crystal & case & theory & remark & relative energy of the initial state (zero: separated neutral dangling bond and NH$_{3}$ gas molecule) [eV] & relative energy of the final state (zero: separated neutral dangling bond and NH$_{3}$ gas molecule) [eV] \\
\hline
an As dangling bond (backed by one Al, one Ga and one In) near the interface of Al2O3 on As-terminated In0.5Ga0.5As(001) & 1.1 Å into the In0.5Ga0.5As from interface 1, the upper As-terminated (001) face of In0.5Ga0.5As against Al2O3, total charge 0, reaction: among the atoms of As• + NH3, a step that breaks As-As and N-H and forms As-H and As-N & r²SCAN & one path at one site in one model; not checked against measurements & -0.46 & 0.24 \\